First-principles data

SevenNet-l3i5 (machine-learned potential) run on sodium fluorotitanate (P-31m), neutral interstitial Li atom (Li(i)), 27-atom supercell, referenced to the pure elements finished: E_f = -1.78 eV
LDA run on Mg4SnSiO8 (P3m1), neutral Li interstitial, 42-atom cell, from the pure elements (remark: doubtful: it includes the strain energy of another functional's geometry) finished: E_f = -1.14 eV
r²SCAN run on Co3Pt5 (Cmmm), neutral Pt vacancy (site 3 of 3), 32-atom cell, Co-rich (remark: doubtful) finished: E_f = 1.76 eV
TM run on Hg2Zn5S6Se (P1), neutral Hg vacancy (next to 4 S), 28-atom cell, from the pure elements (remark: doubtful: it includes the strain energy of another functional's geometry) finished: E_f = 2.36 eV